First-principles data

HSE06 hybrid DFT run on MgGeZn2SO3 in Pmm2 finished: D_calc = 3.829 g/cc, average nearest-neighbor distance = 2.014 Å, unit-cell edge length a = 3.493 Å, b lattice parameter = 7.023 Å, lattice parameter c = 5.440 Å, average bond length from O to its 4 closest atoms = 2.020 Å
r2SCAN meta-GGA run on MgSnTi2 in P4/mmm finished: D_calc = 5.315 g/cc, average nearest-neighbor distance = 2.934 Å, unit-cell edge length a = 4.149 Å, lattice parameter c = 4.333 Å, mean bond length between the Ti site and its 12 nearest neighbours = 2.978 Å
HSE06 hybrid DFT run on BaO3Pd in P6_322 finished: D_calc = 5.734 g/cc, average nearest-neighbor distance = 2.139 Å, unit-cell edge length a = 6.015 Å, lattice parameter c = 5.393 Å, mean bond length between the Ba site and its 6 nearest neighbours = 2.675 Å
r2SCAN meta-GGA run on Ag2BPt6 in Fm-3m finished: D_calc = 17.23 g/cc, average nearest-neighbor distance = 2.273 Å, unit-cell edge length a = 8.137 Å, Pt-site bond distance averaged over the first neighbor shell = 2.100 Å
r2SCAN meta-GGA run on GeMoP in P4/nmm finished: D_calc = 7.311 g/cc, average nearest-neighbor distance = 2.509 Å, unit-cell edge length a = 3.450 Å, lattice parameter c = 7.618 Å, mean bond length between the Mo site and its 9 nearest neighbours = 2.641 Å
r2SCAN meta-GGA run on MgNi2Pd3 in P-3m1 finished: D_calc = 9.277 g/cc, average nearest-neighbor distance = 2.575 Å, unit-cell edge length a = 4.268 Å, lattice parameter c = 5.231 Å, mean bond length between the Ni site and its 8 nearest neighbours = 2.610 Å
r2SCAN meta-GGA run on tetragonal PbTiO3 in P4mm, +2% biaxial strain in the (100) plane finished: D_calc = 7.413 g/cc, average nearest-neighbor distance = 1.981 Å, min. O–1NN distance = 1.734 Å, distance from oxygen to the furthest atom in its first coordination sphere = 2.013 Å, lattice strain perpendicular to the (100) planes = -1.466 % [experiment: unstrained PbTiO3 (tetragonal, P4mm): density 7.94 g/cm³ (calculated from crystal structure)]
r2SCAN meta-GGA run on AgCuPt2 in P4mm finished: D_calc = 15.79 g/cc, average nearest-neighbor distance = 2.674 Å, unit-cell edge length a = 2.772 Å, lattice parameter c = 7.690 Å, mean bond length between the Ag site and its 12 nearest neighbours = 2.780 Å
r2SCAN meta-GGA run on As4GeMg2Si in I-4 finished: D_calc = 3.880 g/cc, average nearest-neighbor distance = 2.433 Å, unit-cell edge length a = 5.939 Å, lattice parameter c = 10.89 Å, mean bond length between the As site and its 4 nearest neighbours = 2.507 Å
r2SCAN meta-GGA run on La4S3Sn in I4/mmm finished: D_calc = 5.651 g/cc, average nearest-neighbor distance = 3.001 Å, unit-cell edge length a = 6.103 Å, lattice parameter c = 12.16 Å, average bond length from S to its 6 closest atoms = 3.036 Å
r2SCAN meta-GGA run on C2Hf3N2Zr in P4mm finished: D_calc = 11.57 g/cc, average nearest-neighbor distance = 2.261 Å, unit-cell edge length a = 3.248 Å, lattice parameter c = 9.238 Å, mean bond length between the Zr site and its 6 nearest neighbours = 2.298 Å
r2SCAN meta-GGA run on B3GaP4 in P3m1 finished: D_calc = 3.452 g/cc, average nearest-neighbor distance = 2.018 Å, unit-cell edge length a = 3.337 Å, lattice parameter c = 11.28 Å, mean bond length between the B site and its 4 nearest neighbours = 2.019 Å
r2SCAN meta-GGA run on Ti3PbB in Pm-3m finished: D_calc = 7.369 g/cc, average nearest-neighbor distance = 2.347 Å, unit-cell edge length a = 4.335 Å, mean bond length between the Pb site and its 12 nearest neighbours = 3.066 Å
r2SCAN meta-GGA run on In2MnCuF6 in Fm-3m (remark: doubtful) finished: D_calc = 5.389 g/cc, average nearest-neighbor distance = 2.232 Å, unit-cell edge length a = 8.289 Å, mean bond length between the Cu site and its 6 nearest neighbours = 2.093 Å
DFT (PBEsol) run on Ta5Ti2W in C2 finished: D_calc = 14.43 g/cc, average nearest-neighbor distance = 2.746 Å, unit-cell edge length a = 5.633 Å, b lattice parameter = 9.136 Å, lattice parameter c = 5.619 Å, cell angle beta (conventional cell) = 109.5 °
DFT (PBEsol) run on CdSe in R3m finished: D_calc = 5.649 g/cc, average nearest-neighbor distance = 2.633 Å, unit-cell edge length a = 4.302 Å, lattice parameter c = 63.19 Å, mean bond length between the Se site and its 4 nearest neighbours = 2.634 Å [experiment: CdSe (P63mc): density 5.66 g/cm³]